Simulation summary

We ran HSE06 hybrid DFT on a regular Si-Si bond near the SiO₂/relaxed Si₀.₅Ge₀.₅(001) interface (0.5 Å into the Si0.5Ge0.5 from interface 1, at a site bonded to 1 Ge + 1 O + 2 Si) (remark: one site in one model; shallow levels aren't counted) and found that its q (E_VBM ≤ EF ≤ E_CBM, Si₀.₅Ge₀.₅) is 0.00 e.